Simulation summary

With PBE0-D3(BJ)//ωB97X-D3(BJ), we obtain for the gas-phase dissociative ionization e⁻ + 4-CF3C6H4NH2 → C7H6F2N (SMILES Nc1ccc([C](F)F)cc1) + F⁺ + 2 e⁻ (parent molecule: 4-(trifluoromethyl)aniline) a thermodynamic threshold energy at 0 K of 22.34 eV.